Compound	Space group	System	Method	Remark	Integrated spin density summed over all La sites [electrons]	Integrated spin density summed over all O sites [electrons]	Integrated spin density summed over all Zn sites [electrons]
hexagonal La2O3	P-3m1	Zn-for-La substitution, q = -2, S = 1/2, approximate Cs symmetry	HSE	this charge is never the stable one	0.15	0.37	0.48